First-principles data

NaBa₂AgO₄ in #139 / r2SCAN+rVV10 / indirect exciton binding energy including ionic screening: 0.2390 eV / E_B of the lowest-lying exciton with ionic screening included: 0.2390 eV / radius a_X of the lowest-lying exciton (lattice polarisation included): 3.9 angstrom / relative reduction in the lowest exciton's binding energy due to phonon screening: 49 % / energy below which phonons contribute 90% of the ionic screening: 75 meV
BaTa₂S₄ in #25 / r2SCAN+rVV10 / indirect exciton binding energy including ionic screening: 0.0223 eV / E_B of the lowest-lying exciton with ionic screening included: 0.0223 eV / radius a_X of the lowest-lying exciton (lattice polarisation included): 22.7 angstrom / relative reduction in the lowest exciton's binding energy due to phonon screening: 28 % / energy below which phonons contribute 90% of the ionic screening: 20 meV
Y2CF2 in P-3m1 / r2SCAN+rVV10 / indirect exciton binding energy including ionic screening: 0.0289 eV / E_B of the lowest-lying exciton with ionic screening included: 0.0289 eV / radius a_X of the lowest-lying exciton (lattice polarisation included): 9.8 angstrom / relative reduction in the lowest exciton's binding energy due to phonon screening: 84 % / energy below which phonons contribute 90% of the ionic screening: 73 meV